Simulation summary

gas-phase reaction Mn(MeCp)2 → Mn(MeCp) + MeCp by PBE0-D3(BJ) (remark: a ground state's spin is unsure) → shortest Mn-C distance to the leaving ligand in the reactant 2.069 Å, longest Mn-C distance to the leaving ligand in the reactant 2.167 Å, total Wiberg-Mayer bond order to the leaving ligand 1.44, Bader charge on the leaving ligand in the reactant -0.47 e, electronic dissociation energy to unrelaxed fragments 359 kJ/mol
polar Pca21 HfO2 containing 12.5 Al atoms per 100 cation sites and 3.12 compensating vacancies per 100 O sites (dopants successively filling adjacent cation sheets normal to [001]), zero stress, Hf28Al4O62 supercell, lowest-energy unconstrained polarization switching path found for 32 formula units by r2SCAN+rVV10 (remark: not checked against measurements) → switching barrier 37.6 meV per formula unit